First-principles data

the reaction CH3CH2CH3* → CH3CH2CH2* + H* on Rh(100) / harmonic transition-state theory on r²SCAN+rVV10//rev-vdW-DF2 (remark: the same calculation in rev-vdW-DF2 missed its lab check on barriers) / log10 of the forward rate constant in s⁻¹ (200 °C) 9.0 / log10 of the forward rate constant in s⁻¹ (300 °C) 9.5 / log10 of the forward rate constant in s⁻¹ (400 °C) 9.9 / log10 of the backward rate constant in s⁻¹ (300 °C, per site at unit coverages) 7.4 / log10 of the reaction probability per collision from the gas (300 °C) -0.6
tetragonal MgF2, Rh(Mg) / HSE / distance from the Rh atom to its nearest neighbour, F (charge +2) 1.88 Å / displacement of the Rh atom from the lattice site (charge +2) 0.01 Å / distance from the Rh atom to its nearest neighbour, F (charge +1) 1.97 Å / displacement of the Rh atom from the lattice site (charge +1) 0.01 Å / distance from the Rh atom to its nearest neighbour, F (charge 0) 2.02 Å / displacement of the Rh atom from the lattice site (charge 0) 0.01 Å
6-layer stack of BN in Ab Bc Ab Ca Ab Bc stacking, anion positions in capital letters, lowest atomic plane first / rev-vdW-DF2 (remark: not checked against measurements; this method probably binds layers somewhat too strongly) / interlayer binding energy (per interface) 21.42 meV/Å²
bare Ni(111), ordered monolayer of the sulfonic acid C8H18O3S (R-SO3H → RSO3* + ½ H2, R = octyl), 4.81 molecules per nm², 1 per cell / BEEF-vdW on rev-vdW-DF2 geometries (remark: not checked against measurements) / reaction energy per molecule (from the uncoated surface and the gas, negative if favourable) -1.07 eV / work function of the uncoated surface 5.27 eV
reaction [Co(H2O)6]²⁺ + C6H8N3O2⁻ ⇌ [Co(C6H8N3O2)(H2O)3]⁺ + 3 H2O in aqueous solution, ligand, in any protonation state: L-histidinate / r²SCAN-D4/SMD//B3LYP-D4 with no outer waters (remark: the same calculation in ωB97M-V/SMD missed its lab check; the method's mean absolute error on like measurements is 10.1 log units) / log10 of the binding constant at 25 °C 19.8
oxygen vacancy in 3:1:2 amorphous In-Sn-Zn oxide (In:Sn:Zn cation ratio), E_F = E_CBM, μ = ½E(O2) / HSE06 (relaxed in HSE06) (remark: a learned potential made the glass; not checked against measurements; some of its traps are shallow in r2SCAN, and may ionise in a larger cell; at some sites another trap is over 1 eV lower) / standard deviation over sites of the formation energy (charge 0) 0.38 eV
amorphous In-Ga-Zn oxide (In:Ga:Zn = 4:1:1), 20 O atoms (those within 4 Å of the defect) at an O vacancy with one H 4.0 Å away (charge -1; as H on metal; the missing O was bonded to 4 In; the metals nearest to the vacant site are In at 1.7 Å, In at 1.9 Å, In at 2.0 Å, Zn at 3.7 Å and Ga at 3.8 Å) / r²SCAN (remark: not checked against measurements; a learned potential made the glass; metals trap two of the electrons, and in HSE06 such forms are almost never as stable as charge +1; without the cell's charged background, about 0.2 eV higher per unit of positive charge) / mean initial-state O 1s binding-energy shift (relative to the same atoms without the defect) -0.04 eV
elementary step Ru(acac)2* + O* → Ru(acac)* + CH3C(O)2CHC(CH3)O* (acac = acetylacetonate) on Ru(10-11), acac: acetylacetonate / rev-vdW-DF2 (remark: this method puts whole depositions too far uphill; close to its periodic image, so may depend on the cell's size) / reaction energy (each species adsorbed separately) 0.36 eV
aqueous [AsO3(C2H3O2)]²⁻, tetrahedral, singlet, ligand bound by 1 carboxyl O; ligand, in any protonation state: acetate / B3LYP-D4/C-PCM with 12 explicit outer waters / mean bond length from As to the ligand's carboxyl O 1.853 Å / mean bond length from As to oxo 1.678 Å / number of hydrogen bonds donated to the outer waters 0.00 / number of hydrogen bonds accepted from the outer waters 9
gaseous W(C2H4)(CO)5, name: pentacarbonyl(ethylene)tungsten / binary-encounter-Bethe (BEB) theory on G0W0 levels//ωB97X-D3(BJ) (remark: not checked against measurements) / electron-impact ionization rate coefficient (Maxwellian electrons, kT = 2 eV) 1.2e-15 m³/s / electron-impact ionization rate coefficient (Maxwellian electrons, kT = 3 eV) 7.2e-15 m³/s / electron-impact ionization rate coefficient (Maxwellian electrons, kT = 5 eV) 3.8e-14 m³/s / electron-impact ionization rate coefficient (Maxwellian electrons, kT = 10 eV) 1.8e-13 m³/s
gaseous BMe2(NiPr2), name: (diisopropylamino)dimethylborane / binary-encounter-Bethe (BEB) theory on Hartree-Fock orbitals with an ωB97M-V threshold (remark: not checked against measurements) / electron-impact ionization rate coefficient (Maxwellian electrons, kT = 2 eV) 4.5e-16 m³/s / electron-impact ionization rate coefficient (Maxwellian electrons, kT = 3 eV) 3.8e-15 m³/s / electron-impact ionization rate coefficient (Maxwellian electrons, kT = 5 eV) 2.8e-14 m³/s / electron-impact ionization rate coefficient (Maxwellian electrons, kT = 10 eV) 1.6e-13 m³/s
Si migration in bulk W / r²SCAN (remark: this method missed its lab check) / energy of the substitutional Si above the most stable state of Si there 0.00 eV / energy of the pair of substitutional Si and a vacancy on W sites above the most stable state of Si there 3.23 eV